Compound  Space group  Theory  Shear modulus G [GPa]  Young's modulus E [GPa]  Poisson's ratio  Density [g/cc]  Bulk modulus of elasticity [GPa]  A_U
La3CoSi3  C2/m, No. 12  DFT-r2SCAN  38.9  96.7  0.24  5.69  61.9  0.50